Computed values

Q: What does transition-state theory on r²SCAN+rVV10 give for tricarbonyl(trimethylenemethane)ruthenium adsorbed on a full inhibitor layer of aniline (bound by aniline → C6H6N* + ½ H2; 3.9 per nm²), less one molecule per cell, on Mo(110), with half a layer of O in threefold hollows (2×1) (1.82 nm² cell, gas at 10 Pa) (remark: not checked against measurements; with estimated vibrations)?
A: The lg θ_eq for molecular adsorption at 250 °C, with no reactions considered is -8.6.

Task: estimate the transition-state theory on HSE06-D3(BJ)//r²SCAN+rVV10 result for tricarbonyl(trimethylenemethane)ruthenium adsorbed on a full inhibitor layer of benzoic acid (bound by PhCOOH + OH* → C7H5O2* + H2O; 3.4 per nm²), less one molecule per cell, on a-SiO2 with a surface OH coverage of 4.1 per nm² (1.45 nm² cell, gas at 10 Pa) (remark: not checked against measurements; one patch of a glass that a learned potential made; the slab has a lower form; with estimated vibrations).
Answer: lg θ_eq for molecular adsorption at 250 °C, with no reactions considered -6.1

Q: What does transition-state theory on r²SCAN+rVV10 give for 1-octanethiol adsorbed on a-HfO2 with a surface OH coverage of 6.7 per nm² (2.39 nm² cell, gas at 10 Pa) (remark: not checked against measurements; one patch of a glass that a learned potential made)?
A: The lg θ_eq for molecular adsorption at 250 °C, with no reactions considered is -1.5.

Task: estimate the transition-state theory on r²SCAN+rVV10 result for bis(ethylcyclopentadienyl)ruthenium adsorbed on a full inhibitor layer of methanesulfonic acid (bound by MeSO3H → CH3SO3* + ½ H2; 5.6 per nm²), less one molecule per cell, on clean (100) surface of TiN (1.78 nm² cell, gas at 10 Pa) (remark: not checked against measurements; with estimated vibrations).
Answer: lg θ_eq for molecular adsorption at 250 °C, with no reactions considered -6.7

Task: estimate the transition-state theory on r²SCAN+rVV10 result for (cyclopentadienyl)trimethoxohafnium adsorbed on a full inhibitor layer of aniline (bound by aniline → C6H6N* + ½ H2; 2.7 per nm²) on W(110) (clean surface) (1.48 nm² cell, gas at 10 Pa) (remark: not checked against measurements; with estimated vibrations).
Answer: lg θ_eq for molecular adsorption at 250 °C, with no reactions considered -6.5

Task: estimate the transition-state theory on rev-vdW-DF2//r²SCAN+rVV10 result for RuO4 adsorbed on a full inhibitor layer of diethyl sulfide (bound by Et2S → C2H5S* + C2H5*; 2.5 per nm²), less one molecule per cell, on bare Ru(0001) (1.57 nm² cell, gas at 10 Pa) (remark: not checked against measurements; a structure isn't fully relaxed; with estimated vibrations).
Answer: lg θ_eq for molecular adsorption at 250 °C, with no reactions considered 0.0

Task: estimate the transition-state theory on rev-vdW-DF2//r²SCAN+rVV10 result for tetrakis(dimethylamido)hafnium adsorbed on a full inhibitor layer of (dimethylamino)trimethylsilane (bound by SiMe3(NMe2) + H* → SiC3H9* + C2H7N; 3.4 per nm²) on Si(100)-(2×1), with one OH and one H on each dimer, and every OH on the same side of the row (1.18 nm² cell, gas at 10 Pa) (remark: not checked against measurements; with estimated vibrations).
Answer: lg θ_eq for molecular adsorption at 250 °C, with no reactions considered -11.1

Q: What does transition-state theory on rev-vdW-DF2//r²SCAN+rVV10 give for HfCl4 adsorbed on a full inhibitor layer of imidazole (bound by imidazole → C3H3N2* + ½ H2; 6.1 per nm²) on bare Cu(111) (1.48 nm² cell, gas at 10 Pa) (remark: not checked against measurements; with estimated vibrations)?
A: The lg θ_eq for molecular adsorption at 250 °C, with no reactions considered is -9.6.